{"compound": "BiZn₂VO₆", "space_group": "P1̄, no. 2", "system": "(010) surface plane, outermost layer O, subsurface ZnO", "method": "r²SCAN", "filled surface states above valence top [eV]": 0.17, "empty surface states below conduction bottom [eV]": 0.12, "tensile surface stress averaged over directions [N/m]": 0.6}
{"compound": "Hf₃O₃N₂", "space_group": "Cm, no. 8", "system": "(010) surface plane, outermost layer Hf₃O₃N₂, subsurface Hf₃O₃N₂", "method": "r²SCAN", "filled surface states above valence top [eV]": 0.67, "tensile surface stress averaged over directions [N/m]": 1.8}
{"compound": "CrVO4-type vanadium(III) phosphate", "system": "(112) surface plane, outermost layer O, subsurface O", "method": "r2SCAN+U", "filled surface states above valence top [eV]": 0.23, "tensile surface stress averaged over directions [N/m]": 1.9}
{"compound": "sodium iron double molybdate", "space_group": "C2/c, no. 15", "system": "(102̄) surface plane, outermost layer O, subsurface O", "method": "r2SCAN+U", "filled surface states above valence top [eV]": 0.31, "tensile surface stress averaged over directions [N/m]": 0.6}
{"compound": "NaNdSe₂", "space_group": "R3̄m, no. 166", "system": "(101̄1) surface plane, outermost layer half a plane of Na, subsurface Se", "method": "r2SCAN+rVV10", "remark": "4f levels left out", "filled surface states above valence top [eV]": 0.16, "tensile surface stress averaged over directions [N/m]": 0.0}
{"compound": "AgIn₅Te₈", "space_group": "P4̄2m, no. 111", "system": "(001) surface plane, outermost layer half a plane of Ag, subsurface 2 Te", "method": "r2SCAN+rVV10", "filled surface states above valence top [eV]": 0.11, "tensile surface stress averaged over directions [N/m]": 0.2}
{"compound": "aluminum selenite", "space_group": "P6₃/m, no. 176", "system": "(101̄1) surface plane, outermost layer half a plane of O, subsurface Se", "method": "r²SCAN", "filled surface states above valence top [eV]": 0.27, "tensile surface stress averaged over directions [N/m]": 0.6}
{"compound": "BaZn2(BO3)2", "space_group": "P212121", "system": "(001) surface, ending in half a plane of O over Ba, B, O, Zn, 3 O, Zn, BO, BO, Zn, 3 O, Zn, O, B, Ba, 2 O and Ba", "method": "r²SCAN", "filled surface states above valence top [eV]": 0.78, "tensile surface stress averaged over directions [N/m]": -0.2}
{"compound": "NaY(PO4)F", "space_group": "C2/m", "system": "(110) surface, ending in F over O", "method": "r²SCAN", "filled surface states above valence top [eV]": 0.18, "empty surface states below conduction bottom [eV]": 0.74, "tensile surface stress averaged over directions [N/m]": 0.7}
{"compound": "BiCo₂BP₂O₁₀", "space_group": "P2₁/m, no. 11", "system": "(011) surface plane, outermost layer O, subsurface O, O and P", "method": "r2SCAN+U", "filled surface states above valence top [eV]": 0.69, "empty surface states below conduction bottom [eV]": 0.38, "tensile surface stress averaged over directions [N/m]": 0.6}
{"compound": "MgV4O10", "space_group": "P-1", "system": "(01-1) surface, ending in O (out of VO) over V (out of VO) and O", "method": "r2SCAN+U", "filled surface states above valence top [eV]": 0.53, "tensile surface stress averaged over directions [N/m]": -0.5}
{"compound": "berthierite (FeSb₂S₄)", "system": "(102) surface plane, outermost layer Sb, subsurface S", "method": "r²SCAN", "filled surface states above valence top [eV]": 0.25, "empty surface states below conduction bottom [eV]": 0.15, "tensile surface stress averaged over directions [N/m]": 0.2}
{"compound": "La5O2NS4", "space_group": "C2/m", "system": "(201) surface, ending in S over N", "method": "r²SCAN", "filled surface states above valence top [eV]": 0.11, "tensile surface stress averaged over directions [N/m]": 1.2}
{"compound": "double perovskite Ba₂CoWO₆", "system": "(110) surface plane, outermost layer 2 O, subsurface Ba₂CoWO₂", "method": "r2SCAN+U", "filled surface states above valence top [eV]": 0.25, "tensile surface stress averaged over directions [N/m]": 0.5}
{"compound": "ScInO₃", "space_group": "R3̄, no. 148", "system": "(101̄4) surface plane, outermost layer O, subsurface 2 O", "method": "r²SCAN", "filled surface states above valence top [eV]": 0.75, "empty surface states below conduction bottom [eV]": 0.80, "tensile surface stress averaged over directions [N/m]": 1.2}
{"compound": "double perovskite Ba₂YSbO₆", "space_group": "Fm3̄m, no. 225", "system": "(111) surface plane, outermost layer half a plane of Y, subsurface BaO₃", "method": "r²SCAN", "filled surface states above valence top [eV]": 0.24, "empty surface states below conduction bottom [eV]": 2.78, "tensile surface stress averaged over directions [N/m]": 0.1}